DFT results

At the DFT-r2SCAN level, grain-boundary diffusion of Sn along the (11-22)[1-100] symmetric tilt boundary of hcp Ru (remark: this method missed its lab check) shows an Ea along [1-100], with any defect formation energy included of 4.04 eV, an Ea along [11-2-3], with any defect formation energy included of 3.63 eV, an activation energy difference relative to bulk diffusion, along the easiest direction of -1.15 eV and an Ea,gb(min) − Ea,bulk + ΔE_seg of -1.71 eV.